compound & space group & system & method & remark & result & expt. \\
\hline
CeOsSi$_{3}$ & I4mm & - & PBE & - & calculated density 7.76 g/cm^3; energy relative to competing phases -16 meV atom⁻¹; cohesive energy 5.94 eV per atom; Fermi-level density of states 0.69 per eV per atom & - \\
Cs12Ag2S5 & P-1 & - & PBE & - & calculated density 3.22 g/cm^3; cohesive energy 2.28 eV per atom & - \\
KScSe2 & R-3m & - & PBE & - & atomic volume 26.6 Å^3/atom & - \\
MnI2 & I-42d & - & r2SCAN+U & - & maximum local magnetic moment 4.52 μB; magnetization 0.00 T; ferromagnetic stabilization energy relative to the lowest competing magnetic order -29 meV per magnetic atom & MnI2 (hexagonal, P-3m1): ordered moment = 4.6 μB (for Mn, neutron diffraction) \\
MoO(OH)$_{2}$ & Cc & - & r2SCAN+D4 & - & ΔH$_{f}$ -1.42 eV per atom & H2.00MoO3 (alloy): formation enthalpy = -813.5 kJ/mol, or -1.405 eV/atom (298 K, calorimetry) \\
TaW2ReB4 & Pmm2 & - & r²SCAN & - & computed energy gap 0.00 eV & - \\
NaLi$_{2}$N$_{3}$ & Pmmm & - & r²SCAN & - & calculated density 2.00 g/cm^3; cohesive energy 3.36 eV per atom; Fermi-level density of states 0.20 per eV per atom & - \\
K2ScCrO4 & R-3m & transition: Curie & r2SCAN+U fit to orders, Monte Carlo & - & Curie temperature from energy mapping 26 K & - \\
Ni(NH3)2I2 & C2 & - & r2SCAN+rVV10 & - & ΔH$_{f}$ -0.41 eV per atom & Ni(NH3)2I2 (phase not stated): formation enthalpy = -350 kJ/mol (single crystal) \\
Li2PtAs & F-43m & - & r²SCAN & - & net spin moment 0.00 μ_B/atom & - \\
SbBr2F & P21 & - & r2SCAN+D4 & - & calculated density 4.37 g/cm^3; energy relative to competing phases 31 meV atom⁻¹ & - \\
Fe$_{3}$V$_{5}$O$_{12}$ & P1 & - & r2SCAN+U & - & calculated density 5.03 g/cm^3; energy relative to competing phases 13 meV atom⁻¹ & - \\
Cs$_{2}$TlAlH$_{6}$ & Fm-3m & - & HSE06 & - & computed smallest direct gap 2.65 eV & - \\
Al$_{3}$SbSe$_{4}$ & C2/m & - & r2SCAN+rVV10 & - & calculated density 3.95 g/cm^3; energy relative to competing phases 30 meV atom⁻¹; cohesive energy 3.92 eV per atom & - \\
copper arsenate (Cu$_{3}$(AsO$_{4}$)$_{2}$) & P-1 & - & r²SCAN & - & maximum local magnetic moment 0.69 μB; magnetization 0.00 T; ferromagnetic stabilization energy relative to the lowest competing magnetic order -21 meV per magnetic atom & - \\
CaZrSe2 & P63/mmc & - & r²SCAN & - & computed energy gap 0.16 eV & - \\
BaTbCuO2(BO3) & P4bm & - & HSE06 & 4f levels left out & computed energy gap 2.92 eV & - \\
orthorhombic TlSrI₃ (thallium strontium iodide) & #62 & - & HSE06 & - & computed energy gap 3.43 eV & - \\
CaEuAs$_{2}$ & P6$_{3}$/mmc & - & r²SCAN & - & maximum local magnetic moment 6.73 μB; magnetization 0.00 T; absolute spin polarisation at the Fermi level 0.0 %; ferromagnetic stabilization energy relative to the lowest competing magnetic order -7 meV per magnetic atom & - \\
LaIrSi & P6$_{3}$/mmc & - & PBE & - & net spin moment 0.00 μ_B/atom & - \\
KNbF$_{5}$ & C2/c & - & r²SCAN & - & ΔH$_{f}$ -3.25 eV per atom & - \\
Ba(ClO4)2 & C2/m & - & r²SCAN & - & calculated density 3.65 g/cm^3; energy relative to competing phases 86 meV atom⁻¹; cohesive energy 3.23 eV per atom & Ba(ClO4)2 (hexagonal): density = 3.681 g/cm³ (298 K) \\
Ni$_{2}$BeB$_{2}$ & Cmmm & - & PBE & - & net spin moment 0.00 μ_B/atom & - \\
Bi2HgO6 & P-31m & - & r²SCAN & - & atomic volume 14.5 Å^3/atom & - \\